Simulation summary

| Formula | System | Method | Remark | Electron affinity (EA) [eV] |
|---|---|---|---|---|
| ordered ZrS₁.₅Se₀.₅ | nanosheet | DFT-PBEsol | - | 5.35 |
| BiSbTa₂O₄S₄ | nanosheet | DFT-PBEsol | doubtful | 4.03 |
| GaSe | sheet | DFT (r2SCAN) | - | 3.58 |
| SnBiInTe₄ | nanosheet, -0.75% equibiaxial in-plane strain | HSE06@PBE | doubtful | 4.39 |
| BiAs₅Se₂Te₇ | nanosheet | BLYP | - | 4.16 |
| MgSn2O3 | sheet, +2% uniaxial strain along a shortest lattice vector | DFT-PBE | - | 2.48 |
| SnBiSbTe₄ | nanosheet | DFT-PBE | - | 4.43 |
| PbO₂ | nanosheet | DFT-PBE | - | 6.84 |
| GaTe | nanosheet | HSE06@PBE | - | 3.47 |
| W₂MoS₆ | nanosheet, uniaxially strained by +4.8% along a shortest lattice vector, transverse dimensions unchanged | HSE03 | - | 4.27 |
| HfZrSeS₃O₂ | nanosheet | DFT-PBEsol | doubtful | 4.34 |
| Sb₂S₃ | nanosheet | hybrid DFT (HSE06) | - | 4.94 |
| WSSe | nanosheet, in-plane uniaxial ε = +1%, ⊥ shortest lattice translation | DFT-PBEsol | - | 3.73 |
| Pt₃TeSSe₄ | nanosheet, +1.6% uniaxial strain along the shortest lattice vector | SCAN | doubtful | 4.57 |
| InSbSe₃ | nanosheet | DFT (LDA) | doubtful | 5.21 |
| ordered W₀.₅Mo₀.₅S₂ | nanosheet | DFT-PBE | - | 4.15 |